Computed values

| Crystal | Case | Functional | Remark | ¹⁷O Fermi contact term [MHz] | Principal value of A(¹⁷O) with the smallest magnitude [MHz] | ¹⁷O hyperfine tensor eigenvalue of second-largest magnitude [MHz] | ¹⁷O hyperfine tensor eigenvalue of greatest magnitude [MHz] |
|---|---|---|---|---|---|---|---|
| low-density amorphous InGaZnO4 (5.24 g/cm³) | O atom (neighbours Ga at 1.82 Å (which has 3 O), Zn at 2.01 Å (4 O), In at 2.06 Å (6 O); 2.92 Å from the defect) at an O vacancy (charge +1; the missing O was bonded to 1 Ga and 2 Zn; nearest metals Ga at 1.8 Å, Zn at 2.0 Å, Zn at 2.2 Å, Zn at 3.0 Å and Ga at 3.6 Å) | r2SCAN | not checked against measurements; a learned potential made the glass; this form is never the stable one in HSE06 | -55.3 | -36.3 | -36.8 | -92.7 |